At the HSE06 on r2SCAN+rVV10 geometries level, a slab model of the tetragonal Hf0.5Zr0.5O2 (100) surface (P42/nmc, free-standing, 8 cation layers) (indices based on a 3.6 × 3.6 × 5.2 Å unit cell, alternating Hf/Zr layers, 1 extra O (peroxo) per 37 Å² on each side) (remark: not checked against measurements) shows a ΔE_bulk of the parent phase relative to the m-phase (P21/c) of 124.3 meV per cation.